DFT results

Calculations on S(O)–Be(Ga) in monoclinic gallia (ground-state configuration in each charge state) with r2SCAN (remark: not checked against measurements) yield a relaxation volume in charge state +3 with the Fermi level at the valence band maximum of 9.3 Å^3, a relaxation volume in charge state +3 with the Fermi level at the conduction band minimum of 30.9 Å^3, a sensitivity of the defect formation energy to biaxial tensile strain in the (001) plane, charge state +3, electron chemical potential at the VBM of 58 meV/% and a dE_f/dε (uniaxial stress ∥ [100], tensile ε > 0, q = +3, EF = E_VBM) of 108 meV/%.